First-principles data

[TM] SrMgPtGa2 (space group Imm2), (100) surface, 6.5 Å film: DOS within ~0.2 eV of EF = 0.615 states/eV per atom
[HISS] In2Al (space group C2/c, no. 15), (001) facet, 13.3 Å film: DOS within ~0.2 eV of EF = 0.376 states/eV per atom